{"formula": "amorphous SiO2 surface bearing 4.1 Si-CH3 groups per square nanometer", "case": "etch step (*O)3Si(CH3) + HF(g) + H2O(g) → (*O)2SiF(CH3) + *OH + H2O(g) (HF breaking the Si-O back bond, with H2O as the proton's relay), initial coordination shell of the reacting Si: 3 O at 1.61, 1.64 and 1.66 Å plus 1 C at 1.84 Å, scissile bond 1.66 Å, supercell area 1.45 nm²", "xc": "r²SCAN+rVV10", "remark": "not checked against measurements; one patch of a glass that a learned potential made; one site of one small amorphous model", "total binding energy of the two coadsorbed reactants relative to the free molecules and surface (negative if bound) [eV]": -1.14, "net energy change from separated reactants to separated products at the best site located [eV]": -1.86}
{"formula": "H-terminated Si(100)-(2×1) (one H per dimer atom)", "case": "etch step (*Si)2(*SiH)SiF + HF(g) + H2O(g) → (*Si)2SiF2 + *SiH2 + H2O(g) (HF breaking the Si-Si dimer bond, with H2O as the proton's relay; biaxially strained by +2%), simulation cell of 1.23 nm²", "xc": "RPBE//r²SCAN+rVV10", "remark": "not checked against measurements", "total binding energy of the two coadsorbed reactants relative to the free molecules and surface (negative if bound) [eV]": -0.30, "reaction energy ΔE_r (free reactants → free products) [eV]": -1.07, "relative energy of the adsorbed product state (separated reactants = 0) [eV]": -1.00, "energy required to desorb the volatile reaction product [eV]": -0.07}
{"formula": "(0001) surface of β-Si3N4 terminated by NH2 (6.0 nm⁻²) and NH (6.0 nm⁻²)", "case": "etch step (*N)2(*NH)ZrF + HF(g) + H2O(g) → (*N)2ZrF2···*NH2 + H2O(g) (HF adding across the Zr-N back bond (to *NH), with H2O as the proton's relay; Zr in place of the reacting Si atom; the site also has a dative bond to *NH), simulation cell of 1.50 nm²", "xc": "RPBE//r²SCAN+rVV10", "remark": "not checked against measurements", "total binding energy of the two coadsorbed reactants relative to the free molecules and surface (negative if bound) [eV]": -0.26, "reaction energy ΔE_r (free reactants → free products) [eV]": -1.06, "relative energy of the adsorbed product state (separated reactants = 0) [eV]": -0.77, "energy required to desorb the volatile reaction product [eV]": -0.29}
{"formula": "hydrogen-terminated germanium (111) with one Ge-H bond per top-layer atom", "case": "etch step (*Ge)3GeH + H2O(g) + H2O(g) → (*Ge)2GeH(OH) + *GeH + H2O(g) (H2O breaking the Ge-Ge back bond, with a second H2O as the proton's relay), simulation cell of 1.25 nm²", "xc": "HSE06-D3(BJ)//r²SCAN+rVV10", "remark": "not checked against measurements", "total binding energy of the two coadsorbed reactants relative to the free molecules and surface (negative if bound) [eV]": -0.47, "reaction energy ΔE_r (free reactants → free products) [eV]": 1.04, "relative energy of the adsorbed product state (separated reactants = 0) [eV]": 0.77, "energy required to desorb the volatile reaction product [eV]": 0.26}
{"formula": "hydrogen-passivated Si0.5Ge0.5(100)-2×1 surface with a single H bonded to every dimer atom", "case": "etch step (*Si)2SiF2 + HF(g) + H2O(g) → (*Si)SiF3 + *SiH + H2O(g) (HF breaking the Si-Si back bond, with H2O as the proton's relay; once the site has reacted with 1 HF), attack on the 2.35 Å bond of Si, initial distances to F, F, Si and Si of 1.60, 1.61, 2.34 and 2.35 Å respectively, 1.22 nm² slab cell", "xc": "RPBE//r²SCAN+rVV10", "remark": "not checked against measurements; one random arrangement of the alloy", "total binding energy of the two coadsorbed reactants relative to the free molecules and surface (negative if bound) [eV]": -0.14, "reaction energy ΔE_r (free reactants → free products) [eV]": -0.77, "relative energy of the adsorbed product state (separated reactants = 0) [eV]": -0.60, "energy required to desorb the volatile reaction product [eV]": -0.17}
{"formula": "InP(100)-(2×2), ending in P dimers with one H each", "case": "etch step *In + *PH + HF(g) + NH3(g) → *In-F + *PH-H + NH3(g) (HF splitting its H-F bond over In and PH, with NH3 as the proton's relay), surface area of 1.39 nm² per cell", "xc": "r²SCAN+rVV10", "remark": "not checked against measurements", "total binding energy of the two co-adsorbed molecules before reaction (negative if bound) [eV]": -1.26, "reaction energy ΔE = E(separated products) − E(separated reactants) [eV]": -0.66, "reaction energy with products still adsorbed, relative to the separated reactants [eV]": -0.96, "reaction energy of the product desorption step [eV]": 0.30}
{"formula": "aminated monoclinic HfO2(001) with bridging NH2 at 3.8 per nm² and bridging OH at 3.8 per nm²", "case": "etch step *Hf + *OH + HCl(g) + H2O(g) → *Hf-Cl + H2O(g) + H2O(g) (HCl turning OH into H2O, with H2O as the proton's relay), surface area of 1.06 nm² per cell", "xc": "r²SCAN+rVV10", "remark": "not checked against measurements; the surface is metastable, as it has a lower form", "total binding energy of the two co-adsorbed molecules before reaction (negative if bound) [eV]": -0.88, "minimum ΔE_rxn over the sites sampled (separated reactants → separated products) [eV]": 0.69}